Computed values

According to r²SCAN, Re at an Ta site in a-Ta75Si25 (mean of the per-site values) (remark: not checked against measurements; a learned potential made the glass) has a substitutional formation energy referenced to bulk Re and bulk Ta of -0.46 eV.

According to r²SCAN on r²SCAN+rVV10 geometries, an N atom (bonded to 2 C and Mo, and to Al of the surface) of intact adsorbed Mo(NtBu)2(NMe2)2 on a-Al2O3 functionalized with OH at 7.2 groups/nm² (areal coverage of 0.45 per square nanometer) (remark: one small patch, and a learned potential made the glass; the surface is metastable, as it has a lower form; at best metastable, as a reacted form is lower; a bond of the surface opens) has an atoms-in-molecules (AIM) charge on N in the ground state of -1.33 e, a QTAIM charge of N in the presence of the core hole, including the hole's charge of -1.24 e and an increase in the adsorbate's Bader electron population with the core hole (an overestimate of the charge transfer) of 0.12.